Simulation summary

HfSbS4 [C2/m] by HSE06+D3(BJ) → calculated band gap 0.0 eV
tetragonal Mn2LaGeSi (100) [I4mm, tetragonal], 6.0 Å film by HSE06 → calculated band gap 0.0 eV
Mg2Ir3Zn6, (100) film, about 9 Å thick (on the ordered crystal's own axes), with Cd for the outermost Mg by PBEsol → calculated band gap 0.0 eV
hexagonal FeNb6As2 [P-62m, hexagonal] by PBEsol+DMFT → calculated band gap 0.0 eV
Ca2BiAsO6 [Cmc21] by HSE06 → calculated band gap 4.5 eV
orthorhombic SnAg2STe2 (100) [Cmc2_1, orthorhombic], 19.9 Å film by PBEsol → calculated band gap 0.2 eV
monoclinic TiLu2MgO6 (010) [P2_1/c, monoclinic], 8.3 Å film by HSE06 → calculated band gap 4.6 eV
B2 AlGd by HSE06 → calculated band gap 0.0 eV
BaSrCa2Au4In4 [C2/m] by MS1 → calculated band gap 0.0 eV
Cd4AsSe2I [I-42m], (100) surface, 6.2 Å film by r2SCAN → calculated band gap 2.0 eV
tetragonal MgSO4 (110) [I4_1/amd, tetragonal], 11.6 Å film by HSE06 → calculated band gap 7.2 eV
Pd5BiSe2 [I4/mmm], sheet, 3 layers by r2SCAN+SOC → calculated band gap 0.0 eV
orthorhombic HfAg2BaSe4 [I222, orthorhombic] by HSE06 → calculated band gap 1.7 eV
tetragonal Au4Pt (101) [I4/m, tetragonal], 10.3 Å film by r2SCAN → calculated band gap 0.0 eV
trigonal Cu2SrBaSi2 (11-20) [P-3m1, trigonal], 8.2 Å film by r2SCAN+SOC → calculated band gap 0.0 eV
Zn2Au2Ni, film, in (001) orientation,, about 11 Å thick (on the ordered crystal's own axes) by optB86b-vdW → calculated band gap 0.0 eV
rhombohedral Al2Au3 (10-11) [R-3m, rhombohedral], 10.5 Å film by r2SCAN → calculated band gap 0.0 eV
rhombohedral HfMgO3 (10-11) [R-3, rhombohedral], 17.5 Å film by HSEsol → calculated band gap 5.2 eV
orthorhombic Ga2InBP4 [Amm2, orthorhombic] by TASK → calculated band gap 1.1 eV
trigonal WAlLaO6 (11-20) [P312, trigonal], 5.1 Å film by r2SCAN → calculated band gap 3.4 eV
orthorhombic CrLaS3 (001) [Pnma, orthorhombic], 13.0 Å film by r2SCAN → calculated band gap 0.7 eV
AgZn4 [C2/m] by HLE17 → calculated band gap 0.0 eV
orthorhombic Al5Zn2Ba (100) [Immm, orthorhombic], 10.6 Å film by vdW-DF2 → calculated band gap 0.0 eV
hexagonal FeTaGe (11-20) [P6_3mc, hexagonal], 4.1 Å film by HSEsol → calculated band gap 0.0 eV
monoclinic AuPtHf2 [P2_1/m, monoclinic] by HSE06 → calculated band gap 0.0 eV
CuZrHfSi4, film, in (001) orientation,, about 7 Å thick (on the ordered crystal's own axes), with Ag for the outermost Cu by HISS → calculated band gap 0.0 eV
monoclinic SnMgSi2O6 (001) [C2/c, monoclinic], 10.3 Å film by HISS → calculated band gap 4.3 eV
hexagonal Ga3PdLa3Ge2 (10-10) [P-62m, hexagonal], 18.8 Å film by HSE06 → calculated band gap 0.0 eV
orthorhombic MgCa4TeS4 [Immm, orthorhombic] by mBEEF → calculated band gap 2.4 eV
monoclinic WPtVMoSe8 [P2, monoclinic] by r2SCAN+rVV10 → calculated band gap 0.0 eV
tetragonal AuKC2 [P4/mmm, tetragonal] by HSE12 → calculated band gap 3.2 eV
TiSTe [R-3m] by r2SCAN+D3(BJ) → calculated band gap 0.0 eV